Computed values

## diffusion of the interstitial Cu along the Σ5 (210)[001] symmetric tilt grain boundary in rock-salt TiN
r²SCAN results
remark: not checked against measurements
segregation energy from the same defect in bulk TiN (negative if bound): -6.92 eV